DFT results

* Ra2BaO3 (P-3m1), (10-12) surface: r²SCAN E_surf 0.36 J/m²
* W-phase YMgZn2: r²SCAN formation energy from the elements -0.37 eV per atom
* Ti2AlN (#194): GGA-PBEsol ρ_el-ph (T = 300 K, lowest-resistivity direction) 16.30 micro-ohm cm, ratio of the resistivity along the least conductive direction to that along the most conductive 1.36, phonon-limited electrical resistivity at 77 K from the Ziman formula 0.98 micro-ohm cm, relative temperature coefficient of the electron-phonon resistivity, d(ln ρ)/dT, at room temperature 0.456 % per K, Drude transport lifetime τ_tr at room temperature 19.3 fs, unscreened plasma energy ħω_p calculated with the PBEsol functional 3.77 eV
* CaMg(AsO4)F (#15), temperature: 300: HSE06 largest principal value of the lattice thermal conductivity tensor at room temperature (HSE06, phonon BTE) 2.37 W m-1 K-1, average isotopically pure lattice thermal conductivity at room temperature (BTE, HSE06) 2.10 W m-1 K-1, 4ph share of the total scattering rate of heat-carrying phonons at room temperature (HSE06 phonon BTE) 17.6 %, mean free path above which phonons carry half of the heat at room temperature (Boltzmann transport, HSE06) 2.6 nm, κ_ph(300 K) along a from HSE06 Boltzmann transport calculations 2.22 W m-1 K-1, lattice thermal conductivity along the b axis at room temperature from the Boltzmann transport equation with HSE06 2.01 W m-1 K-1